crystal  symmetry  system  functional  remark  formation energy with Fermi level in mid gap [eV]
Ba3ZnNb2O9 (barium zinc niobium oxide)  P-3m1  substitutional fluorine impurity at the oxygen site (F_O), 6i site, fractional coordinates 0.17, 0.83, 0.68, growth regime where this defect forms most readily  r2SCAN with HSE06 band edges  further charges may be stable  -0.77